a Si dangling bond (backed by three O) near the interface of nitrided SiO2 on Si0.75Ge0.25(110) strained to Si, 6.1 Å into the amorphous SiO2 from interface 1, total charge 0, reaction: Si• + HF → Si-F + H; r²SCAN+rVV10 (remark: one path at one site in one model; the released atom ends up bonded, not free; the reactants have a lower arrangement; not checked against measurements); initial-state energy relative to the isolated neutral dangling bond and gas-phase HF: -0.43 eV
monoclinic hafnium oxide, (S_O–Cu_i) defect complex, charge 0, spin 1/2, on the O site with 3 Hf at a mean 2.08 Å, about C1 symmetry, nucleus: O with 1 Cu at 1.98 Å and 3 Hf at 2.10 to 2.18 Å, 1.98 Å from the atom with the most spin; PBEsol on HSE06 geometries (remark: this charge is never the stable one); ¹⁷O isotropic hyperfine coupling constant: -22.5 MHz; anisotropic part b of the ¹⁷O hyperfine interaction (A∥ = a_iso + 2b): -9.26 MHz; e²qQ/h for ¹⁷O: -2.10 MHz; Voronoi spin population of the atom: 0.061 electrons
Nb4N3 (I4/mmm, tetragonal), vacancy-mediated migration of Bi, Nb sublattice, paired with V_Nb, rich limits at the elemental references or the onset of spontaneous vacancy formation, other compounds not considered; RPBE on r²SCAN geometries (remark: the same calculation in r2SCAN missed its lab check; diffusion in real samples may be far faster); Ea for diffusion, equilibrium cv, Nb-rich: 4.31 eV; Ea for diffusion, equilibrium cv, N-rich: 2.94 eV
the reaction SiF2CH3* → SiFCH3* + F* on Si-terminated ZrSi2(021) (axes c < a < b); rev-vdW-DF2; stretched Si-F bond length in the TS geometry (bond breaking): 2.47 Å; imaginary frequency of the transition state (magnitude, rigid slab): 166 cm^-1; net Bader charge of the adsorbate at the transition state: -0.78 e; ΔZPE‡ (forward): -0.04 eV
C out-diffusion at Al-terminated Al3Ta(110), from the preferred subsurface site in the top 2.15 Å to the preferred adsorption site, at 1.4 C atoms per nm²; rev-vdW-DF2 (remark: not checked against measurements); overall energy barrier without zero-point correction: 1.78 eV; shift in activation energy due to zero-point vibrations: -0.04 eV
H–Si(110) (one H on each surface Si), ordered monolayer of the alkene C14H28 (Si-H* + R-CH=CH2 → Si-CH2CH2R*, R = dodecyl), areal density 3.19 nm⁻², 2-molecule supercell; r²SCAN+rVV10 on rev-vdW-DF2 geometries (remark: not checked against measurements); average reaction energy per adsorbate (uncoated surface and gas as reference, negative = favourable): -2.32 eV
half a monolayer of O in threefold-hollow sites on W(110), 2×1, band of the antisymmetric C-H stretch of CH3 bonded to Si (6 modes per cell) at the reacting site after the step SiMe3(NMe2) → SiMe3* + NMe2*, cell area 1.1 nm²; rev-vdW-DF2 (remark: not checked against measurements; the product may have lower forms); infrared intensity per cell for polarization perpendicular to the surface: 12 km/mol
short-circuited Pt(111)/Hf0.5Zr0.5O2(111)/Pt(111) capacitor with the film in the ferroelectric Pca2_1 phase, 6 cation planes thick, ordered alloy, fcc Pt strained to fit the film, abrupt single-domain model, polarization counted from cubic fluorite, with 1/2 N added for each outermost cation at its top interface; r²SCAN+rVV10 (remark: not checked against measurements; an electrode reconstructed; such voltages were far off in lab checks, mostly with the wrong sign); built-in potential at zero displacement field (top minus bottom electron barrier): 0.09 V
amorphous InGaZnO4 with a surface OH density of 6.9 nm⁻², band of the Ga-O stretch of OH bonded to Ga (the higher in wavenumber of 2 such; one mode per cell) at the reacting site before the step O-H* + AlMe3 → O-AlMe2* + CH4, cell area 1.2 nm²; GGA-PBEsol (remark: not checked against measurements; one small patch, and a learned potential made the glass; rough, from few k-points); in-plane IR intensity per cell (x + y): 100 km/mol
substrate-free Hf0.5Zr0.5O2 film 6 cation layers thick, cut parallel to the (001) plane of the monoclinic P21/c crystal, Hf and Zr in alternate planes, 2×1 cell, bare, doped with 2 Gd for Hf and 1 O vacancy per 53 Å² cell, dopants in the outermost cation layer at the face with the lower vacuum level before doping; r²SCAN+rVV10 (remark: not checked against measurements); avg. effective CN of Gd: 4.75; average length of the bonds formed by gadolinium: 2.239 Å; mean net atomic charge of Gd from Bader analysis: 2.08 e; shortest Gd–Gd distance: 4.11 Å; smallest separation between gadolinium and a vacant oxygen site: 2.23 Å; average bond vector change in regions remote from the dopants: 0.02 Å
Li/Ta co-substituted wurtzite AlN with cation-site fractions of 8.33% Li and 8.33% Ta, zero stress, one Al40Li4Ta4N48 SQS supercell, coherent switching path through the planar layered-hexagonal structure; HSE06 on r²SCAN+rVV10 geometries (remark: not checked against measurements); switching barrier Eb: 77.4 meV per formula unit
a shorted capacitor of tetragonal (P4mm) BaTiO3 (001) between Cr(001) electrodes, 17 cation planes thick, ending in BaO, bcc Cr strained to fit the film, started as one domain, polarity named as it started; r²SCAN+rVV10 (remark: not checked against measurements; the film split into two opposed domains, so its polarization and field are only means; carriers spilled into the film in r2SCAN+rVV10, so barriers and fields reflect a pinned band edge, not the interface; rough, as the potential in the film isn't linear); electric flux density D at mid-thickness of the film: 5.7 μC cm⁻²